With MS0, we obtain for TiAuAl in F-43m a calculated bandgap energy of 0.77 eV.
Calculations on the Ba₂CuZn(101̄1) surface in P6₃/mmc (film 11.2 angstroms in thickness) with DFT-PBEsol yield a calculated bandgap energy of 0.00 eV.
With DFT-HSE06, we obtain for MgMn₂F₆ in R3̄ a calculated bandgap energy of 5.00 eV.
With DFT-HSE06, we obtain for KTlI₂ in C2/m a calculated bandgap energy of 3.83 eV.
Calculations on Mg₄Sn₃GeN₈ in P1 with DFT-HSE06 yield a calculated bandgap energy of 2.70 eV.
With DFT-HSE06, we obtain for the Rh₃Si(101) surface in I4/mcm (film 4.3 angstroms in thickness) a calculated bandgap energy of 0.00 eV.
With optPBE-vdW, we obtain for the LaYGa₂(110) surface in P4/mmm (film 10.2 angstroms in thickness) a calculated bandgap energy of 0.00 eV.
Calculations on the PtAu₄(101) surface in I4/m (film 10.3 angstroms in thickness) with DFT-HSE06 yield a calculated bandgap energy of 0.00 eV.
Calculations on Mn₄AlSnC₂ in P6̄m2 with DFT-HSE06 (remark: not the ground state) yield a calculated bandgap energy of 0.00 eV.
With PBEsol+D3(BJ), we obtain for the In₂PAs(112̄0) surface in P6̄m2 (film 9.7 angstroms in thickness) a calculated bandgap energy of 0.00 eV.
With DFT-HSE06, we obtain for the RuP₃(001) surface in P1̄ (film 18.1 angstroms in thickness) a calculated bandgap energy of 0.00 eV.
Calculations on the La₃PdSn₃Ge₂(101̄0) surface in P6̄2m (film 6.6 angstroms in thickness) with DFT-r2SCAN yield a calculated bandgap energy of 0.00 eV.
With HSE12s, we obtain for the (110) surface of TaTcIrAl in F-43m (10.9 Å film) a calculated bandgap energy of 0.00 eV.
With vdW-DF2, we obtain for a (001) thin film of Ca₃Mg₂In₂ (≈10-Å-thick layer with the outermost Ca substituted by Ba, indices in the ordered crystal's lattice basis) a calculated bandgap energy of 0.00 eV.
Calculations on Ag₂ZnSnS₄ in I4̄2m with revTPSS yield a calculated bandgap energy of 0.41 eV.
With TASK, we obtain for the Al₂Se₃(110) surface in Imm2 (film 10.9 angstroms in thickness) a calculated bandgap energy of 3.33 eV. Experimentally, bulk Al2Se3 (wurtzite, P63mc) has a band gap of 3.1 eV (298 K).
With HSE03, we obtain for the (110) surface of TiPd3Zn2 in P4/mmm (8.1 Å film) a calculated bandgap energy of 0.00 eV.
With DFT-PBEsol, we obtain for Hf₃Zr₃Al₂C₂ in Cm a calculated bandgap energy of 0.00 eV.
Calculations on BaNiGe₂ in P2₁/m with N12 yield a calculated bandgap energy of 0.00 eV.
With DFT-HSE06, we obtain for the Fe₂Ir(100) surface in C2/m (film 12.5 angstroms in thickness) a calculated bandgap energy of 0.00 eV.
With optB88-vdW, we obtain for Cs₂AgAuBr₃Cl₃ in Fmm2 a calculated bandgap energy of 0.00 eV.
With DFT-r2SCAN, we obtain for the TiAl₃N₄(100) surface in I4/mmm (film 10.3 angstroms in thickness) a calculated bandgap energy of 0.00 eV.
With HISS, we obtain for the Y₄N₂S₂Se(010) surface in C2/m (film 3.8 angstroms in thickness) a calculated bandgap energy of 3.50 eV.
With DFT (LDA), we obtain for the (110) surface of BNbO4 in F-43m (13.4 Å film) a calculated bandgap energy of 1.64 eV.
With DFT-HSE06, we obtain for the (100) surface of Zn5S3Se2 in Imm2 (3.9 Å film) a calculated bandgap energy of 3.77 eV.
With optB88-vdW, we obtain for Y₃Zn₂Si₄ in C2/m a calculated bandgap energy of 0.00 eV.
Calculations on the Sc₂PtPdGa₄(010) surface in Amm2 (film 6.3 angstroms in thickness) with DFT-HSE06 yield a calculated bandgap energy of 0.00 eV.
Calculations on the Cd₂Zn₃S₃Se₂(112̄0) surface in R3m (film 6.0 angstroms in thickness) with DFT-HSE06 yield a calculated bandgap energy of 2.84 eV.
With DFT-HSE06, we obtain for Ta₃TiC₂Sn₂ in P3m1 a calculated bandgap energy of 0.00 eV.
Calculations on the TaAu₄(110) surface in I4/mmm (film 8.2 angstroms in thickness) with DFT-HSE06 yield a calculated bandgap energy of 0.00 eV.
Calculations on Al₃B₂As₅ in I4̄m2 with HISS yield a calculated bandgap energy of 1.60 eV.
With DFT-PBEsol, we obtain for a (001) thin film of YFe₄Sn₆ (≈9-Å-thick layer with the outermost Sn substituted by Ge, indices in the ordered crystal's lattice basis) a calculated bandgap energy of 0.00 eV.